Computed values

[r2SCAN+rVV10] freestanding (010)-oriented HfO2 thin film 2 cation layers thick, cut from the ferroelectric orthorhombic Pca2_1 phase, in-plane variable-cell relaxation, area A taken as cut, bare surfaces, polar axis ∥ [001] (remark: not checked against measurements): energy of the uncleaved crystal above the bulk monoclinic phase (space group P21/c) = 44.8 meV per cation
[PBEsol on r2SCAN+rVV10 geometries] a free-standing (110) film of 6 cation layers cut from tetragonal (P42/nmc) ZrO2, indexed on a 3.6 × 3.6 × 5.2 Å cell, with 1 × (O replaced by 2 Cl) on each face per 26 Å² cell (remark: not checked against measurements): energy of the uncleaved crystal above the bulk monoclinic phase (space group P21/c) = 78.7 meV per cation
[PBEsol on r2SCAN+rVV10 geometries] isolated slab with 8 metal-atom layers built from bulk P42/nmc Hf0.5Zr0.5O2 in the (112) orientation, indexed using lattice parameters 3.6, 3.6 and 5.2 Å, Hf planes alternating with Zr planes, 1 exchange(s) of type O → 2 F per 37 Å² on each of the two surfaces (remark: not checked against measurements): energy of the uncleaved crystal above the bulk monoclinic phase (space group P21/c) = 106.6 meV per cation